DFT results

Q: What does ωB97M-V/SMD//B3LYP-D4 with 12 explicit outer waters give for the complexation of aqueous [MoO2(C2O4)(H2O)2] by C2H2O4 to form [MoO2(C2HO4)2(H2O)] with loss of H2O (ligand, in any protonation state: oxalate) (remark: not checked against measurements, and ωB97M-V/SMD's mean absolute error on binding constants is 2.5 log units)?
A: The log10 of the equilibrium constant at 25 °C is -3.7 and the standard Gibbs energy of reaction at 25 °C is 20.9 kJ/mol.

Q: What does LC-ωPBE-D3(BJ)/SMD//B3LYP-D4 with no outer waters give for Ru(OH)4(H2O)2 + C2H5NO2 = Ru(C2H4NO2)(OH)3(H2O) + 2 H2O (aqueous) (ligand, in any protonation state: glycinate) (remark: not checked against measurements, and ωB97M-V/SMD's mean absolute error on binding constants is 9.3 log units)?
A: The log10 of the equilibrium constant at 25 °C is 12.8.

Q: What does ωB97M-V/SMD//B3LYP-D4 with no outer waters give for the complexation of aqueous [ReO3(OH)(H2O)] by C2H4O2 to form [ReO3(C2H4O2)(OH)] with loss of H2O (ligand, in any protonation state: acetate) (remark: not checked against measurements, and ωB97M-V/SMD's mean absolute error on binding constants is 9.3 log units)?
A: The log10 of the equilibrium constant at 25 °C is -1.9 and the standard Gibbs energy of reaction at 25 °C is 10.8 kJ/mol.

Task: estimate the LC-ωPBE-D3(BJ)/SMD//B3LYP-D4 with no outer waters result for the aqueous equilibrium [TaO(OH)4(H2O)]⁻ + C7H6O3 ⇌ [TaO(C7H4O3)(OH)2(H2O)]⁻ + 2 H2O (ligand, in any protonation state: salicylate) (remark: not checked against measurements, and ωB97M-V/SMD's mean absolute error on binding constants is 9.3 log units).
Answer: log10 of the equilibrium constant at 25 °C 10.6